Calculated properties

crystal & symmetry & case & theory & remark & substitutional energy [eV] \\
\hline
InAl$_3$B$_2$As$_6$ & No. 1 & Hg$_{B}$ defect (site 1 of 2), 1 in 4 & r²SCAN & doubtful: a reported test of magnetic order or of stability may not show what is said of it & -0.75 \\